ωB97M-V/SMD//B3LYP-D4 run on the first transition state in the aqueous cleavage of the Si-N bond of Si(OH)3-N(CH3)SiH3 (a cluster model of SiCN) by acid hydrolysis with H3O⁺, 3 further explicit waters, etchant at 1 mol/L, associative path; at this point: Si-O forms finished: WBI of the Si–N bond to the leaving group = 0.50, IAO-derived charge of the silicon center = 1.86 e, leaving-nitrogen IAO charge = -0.79 e, Wiberg bond index of the forming Si–O bond = 0.21
ωB97M-V/SMD//B3LYP-D4 run on second TS in the neutral hydrolysis of the Si-N linkage of the Si(NH₂)₃-NH₂ silicon nitride cluster in water, 2 further explicit waters, in pure water, associative path; at this point: Si-N breaks finished: WBI of the Si–N bond to the leaving group = 0.17, IAO-derived charge of the silicon center = 1.77 e, leaving-nitrogen IAO charge = -0.83 e
ωB97M-V/SMD//B3LYP-D4 run on third transition state in the aqueous cleavage of the Si-N bond of Si(NHSiH3)3-NH2 (a cluster model of silicon nitride) by HO2⁻ (keeping its O-O bond), 3 further explicit waters, etchant at 1 mol/L, associative path; at this point: Si-N breaks finished: WBI of the Si–N bond to the leaving group = 0.17, IAO-derived charge of the silicon center = 1.74 e, leaving-nitrogen IAO charge = -0.81 e
ωB97M-V/SMD//B3LYP-D4 run on first transition state for breaking the Si-N bond of the cluster Si(NHSiH₃)(NH₂)₂-NHSiH₃ (modelling silicon nitride) with OH⁻ and N(CH₃)₄⁺ in water, 3 further explicit waters, etchant at 1 mol/L, its parts already together, associative path; at this point: Si-O forms finished: WBI of the Si–N bond to the leaving group = 0.75, IAO-derived charge of the silicon center = 1.71 e, leaving-nitrogen IAO charge = -1.18 e, Wiberg bond index of the forming Si–O bond = 0.16
ωB97M-V/SMD//B3LYP-D4 run on fifth intermediate in the aqueous cleavage of the Si-N bond of Si(CH3)(NH2)2-NHSiH3 (a cluster model of SiCN) by HF2⁻ with NH4⁺, 3 further explicit waters, etchant at 1 mol/L, its parts already together, associative path; at this point: adduct finished: WBI of the Si–N bond to the leaving group = 0.38, IAO-derived charge of the silicon center = 1.73 e, leaving-nitrogen IAO charge = -0.91 e
ωB97M-V/SMD//B3LYP-D4 run on the second intermediate in the aqueous cleavage of the Si-N bond of SiF3-NHSi(CH3)3 (a cluster model of SiCN) by water (helped by H3PO4), 3 further explicit waters, etchant at 1 mol/L, associative path; at this point: adduct finished: WBI of the Si–N bond to the leaving group = 0.49, IAO-derived charge of the silicon center = 2.01 e, leaving-nitrogen IAO charge = -0.94 e, Si-O WBO (newly formed bond) = 0.63
ωB97M-V/SMD//B3LYP-D4 run on fifth transition state in the aqueous cleavage of the Si-N bond of Si(NH2)2F-N(SiH3)2 (a cluster model of silicon nitride) by H2PO4⁻, 3 further explicit waters, etchant at 1 mol/L, associative path; at this point: Si-N breaks finished: WBI of the Si–N bond to the leaving group = 0.05, IAO-derived charge of the silicon center = 1.87 e, leaving-nitrogen IAO charge = -1.19 e
ωB97M-V/SMD//B3LYP-D4 run on sixth transition state in the aqueous cleavage of the Si-N bond of SiF3-NHSi(OH)3 (a cluster model of silicon nitride) by water (helped by H3PO4), 3 further explicit waters, etchant at 1 mol/L, associative path; at this point: Si-O breaks finished: WBI of the Si–N bond to the leaving group = 0.45, IAO-derived charge of the silicon center = 2.00 e, leaving-nitrogen IAO charge = -0.97 e
ωB97M-V/SMD//B3LYP-D4 run on fifth transition state in the aqueous cleavage of the Si-N bond of Si(NH2)2F-NHSiH3 (a cluster model of silicon nitride) by HF2⁻ with NH4⁺, 3 further explicit waters, etchant at 1 mol/L, its parts already together, associative path; at this point: H transfer finished: WBI of the Si–N bond to the leaving group = 0.53
ωB97M-V/SMD//B3LYP-D4 run on the second transition state in the aqueous cleavage of the Si-N bond of Si(OH)3-NHSiH3 (a cluster model of silicon nitride) by F⁻, 4 further explicit waters, etchant at 1 mol/L, associative path; at this point: H transfer finished: WBI of the Si–N bond to the leaving group = 0.50, IAO-derived charge of the silicon center = 1.87 e, leaving-nitrogen IAO charge = -1.05 e
ωB97M-V/SMD//B3LYP-D4 run on first intermediate in the aqueous cleavage of the Si-N bond of Si(NHSiH3)(NH2)2-NHSiH3 (a cluster model of silicon nitride) by HF with H3PO4, 3 further explicit waters, etchant at 1 mol/L, its parts already together, associative path; at this point: adduct finished: WBI of the Si–N bond to the leaving group = 0.76, IAO-derived charge of the silicon center = 1.78 e, leaving-nitrogen IAO charge = -1.16 e, Si-F WBO (newly formed bond) = 0.47
ωB97M-V/SMD//B3LYP-D4 run on first transition state in the aqueous cleavage of the Si-N bond of Si(CH3)(OH)2-NHSiH3 (a cluster model of SiCN) by HF with H3PO4, 3 further explicit waters, etchant at 1 mol/L, its parts already together, associative path; at this point: Si-F forms and H transfer finished: WBI of the Si–N bond to the leaving group = 0.50, IAO-derived charge of the silicon center = 1.78 e, leaving-nitrogen IAO charge = -0.95 e, Wiberg bond index of the forming Si–F bond = 0.17
ωB97M-V/SMD//B3LYP-D4 run on the intermediate in the aqueous cleavage of the Si-N bond of Si(OH)3-NHSiH3 (a cluster model of silicon nitride) by HF, 6 further explicit waters, etchant at 1 mol/L, associative path; at this point: adduct finished: WBI of the Si–N bond to the leaving group = 0.40, IAO-derived charge of the silicon center = 1.89 e, leaving-nitrogen IAO charge = -0.94 e, Si-F WBO (newly formed bond) = 0.52
ωB97M-V/SMD//B3LYP-D4 run on third transition state in the aqueous cleavage of the Si-N bond of SiF3-NHSiH3 (a cluster model of silicon nitride) by HF2⁻ with NH4⁺, 3 further explicit waters, etchant at 1 mol/L, its parts already together, associative path; at this point: Si-O forms finished: WBI of the Si–N bond to the leaving group = 0.49, IAO-derived charge of the silicon center = 2.05 e, leaving-nitrogen IAO charge = -0.96 e, Wiberg bond index of the forming Si–O bond = 0.04
ωB97M-V/SMD//B3LYP-D4 run on second transition state in the aqueous cleavage of the Si-N bond of Si(SiH3)3-NHSiH3 (a cluster model of silicon-rich nitride) by acid hydrolysis with H3O⁺, 3 further explicit waters, etchant at 1 mol/L, associative path; at this point: Si-N breaks and H transfer finished: WBI of the Si–N bond to the leaving group = 0.11, IAO-derived charge of the silicon center = 0.42 e, leaving-nitrogen IAO charge = -1.01 e
ωB97M-V/SMD//B3LYP-D4 run on first transition state for breaking the Si-N bond of the cluster Si(NH₂)₂(OH)-NH₂ (modelling silicon nitride) with HF₂⁻ and NH₄⁺ in water, 3 further explicit waters, etchant at 1 mol/L, its parts already together, associative path; at this point: Si-F forms finished: WBI of the Si–N bond to the leaving group = 0.54, IAO-derived charge of the silicon center = 1.81 e, leaving-nitrogen IAO charge = -0.80 e, Wiberg bond index of the forming Si–F bond = 0.14